A Zn atom (bonded to 4 O; 3.87 Å from the defect) at an O vacancy (charge 0; the missing O was bonded to 2 Ga and 1 Zn; nearest metals Ga at 1.6 Å, Ga at 1.7 Å, Zn at 1.8 Å, Ga at 3.7 Å and Zn at 3.9 Å) in a-In–Ga–Zn–O with cation ratio In:Ga:Zn = 1:3:2 was studied in HSE06 on r²SCAN geometries (remark: such values missed their lab check; a learned potential made the glass), where its ⁶⁷Zn quadrupole coupling C_Q (eQV_zz/h) equals 26.5 MHz. An O atom (bonded to 2 In and 1 Ga; 2.72 Å from the defect) at interstitial H (charge -1; as H on metal; nearest metals In at 1.9 Å, In at 2.0 Å, Ga at 2.8 Å, Ga at 3.0 Å and In at 3.3 Å) in a-In–Ga–Zn–O with cation ratio In:Ga:Zn = 2:2:1 was studied in DFT (r2SCAN) (remark: such values missed their lab check; a learned potential made the glass; usually not the lowest form at this charge), where its NQCC C_Q for ¹⁷O equals 6.09 MHz and its electric field gradient asymmetry parameter equals 0.57. an unsaturated Si bond (backing atoms Ge, Ge, O) in the vicinity of the boundary between HfO2/SiO2 and Si0.75Ge0.25(001) constrained to the Si in-plane lattice parameter (0.4 Å into the Si0.75Ge0.25 from interface 4, the lower (001) face of Si0.75Ge0.25 against SiO2, total charge 0, reaction: Si• + H2 → Si-H + H) was studied in HISS + transition-state theory with a kT/h prefactor (remark: one path at one site in one model; the released atom ends up bonded, not free; the same calculation in HSE06 missed its lab check), where its order of magnitude, log10(k/s⁻¹), of the forward rate with zero-point vibrational energy correction at 125 °C equals 2.3 and its order of magnitude, log10(k/s⁻¹), of the forward rate with zero-point vibrational energy correction at 400 °C equals 6.9. aniline adsorbed on bare Si(100), with buckled dimers (p(2×2)) (not dissociated, surface concentration 0.85E14 cm-2) was studied in RPA+rSE@PBEsol//r²SCAN+rVV10 (remark: this method missed its lab check), where its ΔE_ads (negative means binding) equals -2.27 eV. Within DD-PBE0, F_O in a-InGaZnO4 (O position with first-shell Ga at 1.84, 1.88 Å and Zn at 2.03 Å in the undefected host, E_F at the CB minimum, (1/2)F2 and (1/2)O2 as energy references) (remark: a learned potential made the glass; not checked against measurements; one site in one model; includes a lasting rearrangement of the glass) is found to have a formation energy in charge state -1 of 1.40 eV. Interstitial Ti in monoclinic HfO2 [P21/c] (charge -1, spin 1/2, about C1 symmetry, nucleus: Hf with 7 O at 2.03 to 2.25 Å, 5.15 Å from the atom with the most spin) was studied in hybrid DFT (HSE06) (remark: hardly checked against measurements for such a metal; the orbital term is left out, and may be large; the isotropic part lacks core polarization), where its smallest-magnitude principal value of the ¹⁷⁷Hf hyperfine tensor equals 14.0 MHz, its principal component of A(¹⁷⁷Hf) with the second-largest magnitude equals 14.3 MHz and its ¹⁷⁷Hf HFC principal value A_ii (greatest in magnitude) equals 15.4 MHz. a free-standing (001) film of 2 cation layers cut from monoclinic (P21/c) ZrO2 (bare) was studied in LDA on r²SCAN+rVV10 geometries (remark: not checked against measurements; it may have no barrier to the lower form; only metastable), where its specific surface energy (mean of both faces) equals 1.99 J/m^2, its total energy relative to the bulk m-phase (P21/c) equals 1667.5 meV per cation and its absolute value of the vacuum-level discontinuity across the film equals 0.03 eV. ZrCoP [Pnma, #62] (r²SCAN geometry, b < a < c setting) was studied in r²SCAN + Boltzmann transport with a constant mean free path (remark: this method missed its lab check; the bands' parts of the mean Hall coefficient nearly cancel, so unequal scattering could change even its sign), where its ordinary Hall effect (OHE) coefficient in a weak a-axis magnetic field at 295 K (negative for electrons) equals -141 ×10⁻¹⁰ m³/C, its low-field ordinary Hall constant at 295 K for a field applied along the b direction (positive if hole-like) equals 20.8 ×10⁻¹⁰ m³/C, its weak-field ordinary Hall constant at 295 K for a c-axis field (positive if hole-like) equals 102 ×10⁻¹⁰ m³/C and its 295 K ordinary Hall coeff. (low field, avg. over directions, − for electrons, + for holes) equals -6.00 ×10⁻¹⁰ m³/C. gaseous HfCl3(OAc) (name: (acetato)trichlorohafnium) was studied in ωB97M-V without VV10//ωB97X-D3(BJ), where its total dipole moment equals 4.67 D. Within DD-PBE0 on HSE06 geometries, Zn_Ga in GaN (charge 0, spin 1/2, about Cs symmetry, nucleus: Ga with 4 N at 1.93 to 1.95 Å, 1.94 Å from the atom with the most spin, mean of 2 alike) is found to have a ⁶⁹Ga quadrupole coupling constant of 7.95 MHz and an integrated spin magnetization in the atom's Voronoi volume of -0.004 electrons. Within DFT (PBEsol), wurtzite Al0.75Sc0.25N with La on 16.7% of the cation sites ((0001) film at +2% biaxial strain, one quasi-random Al28Sc12La8N48 cell) (remark: not checked against measurements) is found to have a piezoelectrically stiffened longitudinal sound velocity along the c axis of 7.12 km s⁻¹. An O atom (bonded to 2 In and 2 Zn; 3.41 Å from the defect) at an O vacancy holding two H (charge +2; as one H on metal and a hydroxyl; the missing O was bonded to 2 In and 2 Zn; nearest metals Zn at 1.8 Å, Zn at 2.3 Å, In at 2.5 Å, In at 2.6 Å and Zn at 2.8 Å) in amorphous indium-zinc oxide (1:3 In:Zn) was studied in HSE06 on r²SCAN geometries (remark: such values missed their lab check; a learned potential made the glass), where its NQCC C_Q for ¹⁷O equals 2.17 MHz. the gas-phase DI process e⁻ + RuH(PF3)2 → 2e⁻ + RuH(PF3)⁺ + PF3 was studied in B2GP-PLYP-D3(BJ)//ωB97X-D3(BJ) (remark: not checked against measurements), where its thermodynamic threshold energy at 0 K equals 9.73 eV. HfI4 adsorbed on a-Ta2O5 with an OH site density of 4.7 sites/nm² (supercell area 1.27 nm², p_gas = 10 Pa) was studied in transition-state theory on rev-vdW-DF2//r²SCAN+rVV10 (remark: not checked against measurements; includes a surface proton's move; one patch of a glass that a learned potential made; the slab has a lower form), where its log10 of the equilibrium site occupancy (fraction of sites) by the intact molecule at 250 °C, neglecting reactions equals 0.0. wurtzite GaN alloyed with Ca and Ti at 8.33% and 8.33% of the cation sites, respectively (fully relaxed, single Ga40Ca4Ti4N48 SQS) was studied in DFT (r2SCAN) (remark: not checked against measurements), where its piezoelectrically stiffened longitudinal sound velocity along the c axis equals 7.52 km s⁻¹. Migration of the C_O–Va_O pair in wurtzite BeO (path: the lowest for long-range travel within one plane, charge 0) was studied in hybrid DFT (HSE06) (remark: not checked against measurements), where its migration barrier E_m equals 3.03 eV. The H_i–Ti_Si pair in β-Si3N4 (charge +1, C1 symmetry, local vibrational mode: the 3rd highest of 4, a bend or wag of H across its bond to N) was studied in HSE06 at r²SCAN's lattice, where its ω_harm equals 1235 cm-1. Within PBE0-D3(BJ)//ωB97X-D3(BJ), Br-atom loss on electron ionization of gaseous HfClBr2 (products: HfClBr⁺ + Br + 2 e⁻) (remark: not checked against measurements) is found to have a thermodynamic threshold energy at 0 K of 11.91 eV. Sr-doped tetragonal (P42/nmc) ZrO2 with Sr on 3.12% of cation sites and compensating vacancies on 1.56% of O sites (fully relaxed, single Zr31SrO63 SQS) was studied in r²SCAN+rVV10 (remark: not checked against measurements), where its orientationally averaged ε_∞ equals 5.04. A Cl-on-Al substitution in tetragonal Ru2Al3 [I4/mmm, tetragonal] (Al 2a site) was studied in RPBE (remark: not checked against measurements), where its defect formation energy relative to the lowest-energy Cl site at the Ru-rich limit where a native defect becomes spontaneous equals 1.63 eV, its defect formation energy relative to the lowest-energy Cl site at the Al-rich limit where a native defect becomes spontaneous equals 2.14 eV and its E_f − E_f,min for Cl sites at mid-range chemical potentials equals 1.63 eV. HCl adsorbed on the clean RuAl(110) surface (coverage 1.00 per nm², reacted: split into Cl (on Al and Ru) and H (on Ru), 1 Cl-H bond opened) was studied in RPBE (remark: the same calculation in r2SCAN+rVV10 missed its lab check; other products may be lower), where its reactive adsorption energy from the gas (negative if exothermic) equals -1.56 eV. Within optB88-vdW//rev-vdW-DF2, atomic C adsorbed on Al-terminated θ-CuAl2(001) precovered with 10.9 O per nm² (A = 1.46 nm²) (remark: the same calculation in rev-vdW-DF2 missed its lab check on clean surfaces; the surface itself rearranges; the layer rearranges into a higher form than its reference, and a lower one may exist; the layer has a lower arrangement that the search missed; may include a further rebuilding of the surface) is found to have a ΔE_form (ref. CH4(g) and H2(g)) of 1.43 eV and a coverage-induced change in adsorption energy from the clean surface (positive if weaker) of -0.40 eV. Within r²SCAN+rVV10//rev-vdW-DF2, OOH(a) → O2(a) + H(a) on the W(110) facet (remark: the same calculation in rev-vdW-DF2 missed its lab check; only an estimate, as no saddle converged; the top lies below the separated reactants or products) is found to have an E_a from the adsorbed reactant of -0.02 eV. An O atom (bonded to 1 In, 2 Ga and 1 Zn; 2.94 Å from the defect) at interstitial H (charge -1; as H on metal; nearest metals In at 1.9 Å, In at 1.9 Å, Zn at 3.5 Å, Zn at 3.5 Å and In at 3.6 Å) in amorphous In-Ga-Zn oxide (In:Ga:Zn = 4:2:3) was studied in DFT (r2SCAN) (remark: not checked against measurements; a learned potential made the glass; usually not the lowest form at this charge; includes a lasting rearrangement of the glass; without the cell's charged background, about 0.2 eV higher per unit of positive charge; with the core hole its sign may differ), where its initial-state O 1s binding energy relative to the average for oxygen in the defect-free film equals 0.13 eV and its defect-induced initial-state shift in the O 1s binding energy of the same atom equals -0.02 eV.